Simulation summary

Crystal  Symmetry  Theory  Theoretical E_onset − Eg [eV]  Lowest photon energy with direct absorption coefficient α_dir ≥ 10 μm⁻¹ [eV]  Coefficient of direct absorption for 589 nm light [per μm]  Theoretical maximum power conversion efficiency of a 0.5 μm thick solar cell from direct absorption [%]
monoclinic K2Ag2PuSe4  C2/m  r2SCAN+rVV10 shifted to the HSE06 gap  0.38  1.24  6.7  19.7
monoclinic SrNi4P6  C2/c  r2SCAN shifted to the HSE06 gap  0.10  1.20  51  18.2